Calculations on O72 Sb1 Ta15 Zn32 (P3) with DFT-r2SCAN yield a magnetic moment of 0.00 μB per atom.

Calculations on S1 Se1 W1 (P-3m1) with optB88-vdW yield a magnetic moment of 0.00 μB per atom.

With r²SCAN+rVV10, we obtain for N1 V8 (P4_2/mnm) a magnetic moment of 0.00 μB per atom.

With DFT-r2SCAN, we obtain for Bi1 Mg7 Pr24 (P4/mmm) (remark: 4f moments left out; the magnetic order is undecided) a magnetic moment of 0.00 μB per atom.